crystal & symmetry & case & method & remark & result \\
\hline
Sc-doped m-HfO2 (space group P21/c), 6.25 cat.% Sc, with 1.56% compensating and 1.56% uncompensated vacancies on the O sites & - & stress-free, one quasi-random Hf30Sc2O62 cell & DFT-PBEsol & not checked against measurements & ΔE relative to the polar Pca2_1 phase -54.3 meV per formula unit \\
perovskite compound CaZrO3 & - & (110) film at -2% biaxial strain, space group Pnma & DFT-PBEsol & not checked against measurements & lowest Γ-point optical phonon frequency (20-atom cell, no LO-TO splitting) 98 cm⁻¹; frequency of the hardest optical Γ mode in the 20-atom cell with no LO-TO correction 770 cm⁻¹ \\
tetragonal HfSiO4 & I41/amd, #141 & P–vacancy complex (P_Si–Va_Hf), charge -1, C1 symmetry, local vibrational mode: the 2nd highest of 2 found about its light atoms, in a phonon gap & DFT (r2SCAN) & further local modes may be missing; may lie within the host's longitudinal optical band & fraction of the mode's kinetic energy localized on the defect's O atom 0.37; fraction of the mode's kinetic energy on a Si atom 1.70 Å from the defect's O atom 0.27; mode kinetic energy fraction on O at 1.49 Å from the defect's O 0.20; vibration angle of the defect's O atom with respect to the c-axis 23 degrees \\
cubic Mo & Im-3m, #229 & jump of one solute Pd atom into a neighboring Mo vacancy, 2.73 Å jump with fractional vector 0.5, 0.5, 0.5 & LAK + a wind-force scattering model & the same calculation in r2SCAN missed its lab check; its sign is often wrong in transition metals & electron-wind parameter K = ρZ_wind for I ∥ jump vector, counted negative when the wind drives the atom along the electron flow -164 μΩ-cm \\
Al2SiO5 in the amorphous state & - & reaction Si-O + H2O → Si-OH + H-O of one molecule with one Si-O bond, at one 1.61 Å bond picked as typical, with the attacked Si bonded to 4 O, and the leaving O to 2 Si at an angle of 144° to the bond & rev-vdW-DF2 on r²SCAN+rVV10 geometries & barely checked against measurements; a learned potential made the glass; other bonds change too; probably about 0.2 eV too low, to judge by coupled cluster on molecules; the search is unsure in glasses with a metal; the highest of 2 saddles; a higher saddle may lie on the way & ETS (vs. free gas + empty glass) 1.16 eV \\
reaction of SiH3-H with F⁻ in water that breaks the Si–H bond & - & 3 further explicit waters, etchant at 1 mol/L, associative path & ωB97M-V/C-PCM//B3LYP-D4 & this method missed its lab check; the change with temperature is unreliable & log10 of the per-bond transition state theory rate in s⁻¹ at 80 °C in 1 M etchant -3.4 \\
gas-phase dissociation SiH2(NEt2)⁻ → SiH2 + NEt2⁻ & - & - & ωB97M-V//ωB97X-D3(BJ) & not checked against measurements & ΔE_diss(0 K) 3.32 eV \\
•Si≡Si3 defect near the HfSiO4/Si(001) interface & - & 0.6 Å into the Si from interface 1, the upper (001) face of Si against HfSiO4, total charge 0, reaction: Si• + H2O → Si-OH + H & DFT (r2SCAN) & one path at one site in one model; the released atom ends up bonded, not free; an end point may not be fully relaxed; the path dips below its start; the path dips below its end; the reactants have a lower arrangement; the products have a lower arrangement; not checked against measurements & ΔE_rxn 0.09 eV \\